crystal; space group; case; method; result
Ti4CSb2; -; (001) film, about 14 Å thick (on the ordered crystal's own axes), with Sc for the outermost Ti; DFT-HSE06; calculated E_gap 0.0 eV
Hf₂CSb (112̄0) surface; No. 194; 5.1 Å thick film; DFT-r2SCAN; density of states N(E) averaged over approximately EF ± 0.2 eV 0.447 states/eV per atom
YZr4N4; I4/m; -; DFT-r2SCAN; formation enthalpy -1.7 eV per atom
ordered Hf₀.₅Zr₀.₅Re₂; No. 186; -; DFT-r2SCAN; formation enthalpy -0.4 eV per atom